Calculated properties

rev-vdW-DF2 gives the reaction Ni(EtCp)* + H* → Ni* + EtCpH* on Al-terminated Ni2Al3(10-11) (EtCpH: 1-ethylcyclopentadiene) (remark: the surface itself rearranges; the saddle is only one stage's, and another may be higher; DFT didn't follow the whole path) a d_TS(Ni-C), breaking bond of 2.10 Å, a C-H separation at the saddle point for the nascent bond of 1.11 Å, a TS imaginary mode frequency with a frozen slab (absolute value) of 49 1/cm and an E_ZPE(TS) − E_ZPE(IS) of 0.06 eV. rev-vdW-DF2 predicts that the reaction Ni(CH2CHCH2)2* → Ni(CH2CHCH2)* + CH2CHCH2* on Ni-terminated δ-Ni2Si(100) (axes b < a < c) precovered with 6.7 CH3 per nm² (1.05 nm² cell) (remark: the layer rearranges into a higher form than its reference, and a lower one may exist; DFT didn't follow the whole path) has a d_TS(Ni-C), breaking bond of 3.00 Å, a TS imaginary mode frequency with a frozen slab (absolute value) of 34 1/cm, a transition-state net Bader charge of the adsorbate of 0.12 e and an E_ZPE(TS) − E_ZPE(IS) of 0.02 eV.